Within r2SCAN ΔSCF on r2SCAN+rVV10 geometries, a C atom (bonded to 3 H and C) of intact adsorbed EtSH on hydroxylated wz-ZnO(0001) (5.6 μ-OH nm⁻²) (coverage 0.92 per nm²) (remark: its lab check passed, but had no case like this; the slab has an unscreened polarization field; the slab's own field lowers the top's lines by roughly 0.2 eV against the substrate's; at best metastable, as a reacted form is lower; a bond of the surface opens) is found to have a binding energy Eb of the carbon 1s level with respect to the vacuum level of the surface without adsorbates (calibrated to one measured line) of 288.94 eV.
The etch step (*O)SiF2(CH3) + HF(g) + NH3(g) → *OH + NH3(g) + SiF3(CH3)(g) (HF breaking the last Si-O back bond, with NH3 as the proton's relay) on α-cristobalite SiO2 cut along the (101) plane and hydroxylated to 4.9 Q³ Si–OH groups per nm² (1.63 nm² cell) was studied in HSE06-D3(BJ)//r2SCAN+rVV10 with a ωB97M-V cluster correction (remark: not checked against measurements; a proton is already shared or passed in the adsorbed state), where its coadsorption energy E_coads of both reactant molecules (negative = bound) equals -1.61 eV.
A metal with a share of the trapped electrons at an O vacancy (charge 0) in amorphous InGaZnO4 of low density (4.75 g/cm³) was studied in LAK on r2SCAN geometries (remark: such values missed their lab check, which had only other elements; a learned potential made the glass; some sites aren't minima in HSE06; some sites include a lasting rearrangement of the glass), where its site-averaged magnitude of C_Q for ¹¹⁵In (34 sites with In in that position) equals 259 MHz, its ¹¹⁵In C_Q magnitude (min. of 34 In sites) equals 113 MHz, its maximum magnitude of the ¹¹⁵In quadrupolar coupling constant C_Q over 34 In sites equals 436 MHz, its 1σ dispersion in the magnitude of C_Q (e²qQ/h) for ¹¹⁵In over 34 indium sites equals 87 MHz, its average absolute ¹¹⁵In quadrupole coupling constant C_Q for the 16 sites where In is bonded to 3 O equals 292 MHz and its average absolute ¹¹⁵In quadrupole coupling constant C_Q for the 16 sites where In is bonded to 4 O equals 227 MHz.
Within RPBE-D3//r2SCAN+rVV10, AlEt3 adsorbed on Si0.5Ge0.5(100)-(2×1), with one Cl on each dimer atom (coverage 0.82 per nm², reacted: split into AlC4H10Cl (with Cl from the surface, unbound) and C2H5 (on Si), 1 Al-C bond opened) (remark: not checked against measurements; one random arrangement of the alloy; counts from the monomer, though the vapour can be largely dimers; other products may be lower) is found to have an energy change on reactive adsorption of the gas-phase molecule (negative if exothermic) of -1.56 eV.
Within PBEsol on HSE06 geometries, Mg_Hf in ferroelectric orthorhombic HfO2 (charge -1, spin 1/2, about C1 symmetry, nucleus: Mg with 6 O at 2.10 to 2.22 Å, part of the defect, 2.11 Å from the atom with the most spin) (remark: this charge is never the stable one; the electron may be partly the host's own; the isotropic part lacks core polarization) is found to have a ²⁵Mg isotropic hyperfine coupling constant of 2.47 MHz and an axial component b of the ²⁵Mg hyperfine tensor (A∥ = A_iso + 2b) of -0.17 MHz.
Within PBEsol at r2SCAN's lattice, the Cr_i-Al_Si complex in diamond cubic Si (space group Fd-3m) (charge 0, C3v symmetry, atom: the defect's Al, with 4 Si and 1 Cr as neighbours) is found to have a highest local vibrational mode (LVM) frequency with only this atom allowed to move (64-site supercell, single-k-point sampling) of 424 cm⁻¹.
Within optB88-vdW//rev-vdW-DF2, cyclo[CH(SiI2)CHCHCHCH]* dissociating to (Cp)* + SiI2* on the scandium/silicon-terminated ScSi(010) surface (axes c < a < b) (remark: the same calculation in rev-vdW-DF2 missed its lab check; a reactant or product has no intact minimum; further bonds break past the saddle) is found to have an activation barrier relative to the adsorbed reactant of 0.48 eV.
Within DFT-r2SCAN, β-Ga2O3 (C2/m) with I on 5.56% of the O sites (3.2×10²¹ cm⁻³) (periodic array of neutral dopants, site beside 3 Ga (1 of them tetrahedral), at the undoped r2SCAN lattice, site symmetry m) (remark: not checked against measurements) is found to have an average I nearest-neighbor distance of 2.553 Å, a minimum nearest-neighbour distance of I of 2.508 Å, a maximum I–ligand bond length of 2.643 Å, an off-site displacement of the iodine atom of 0.60 Å and an average first-nearest-neighbor (1NN) distance at the host site prior to substitution of 1.909 Å.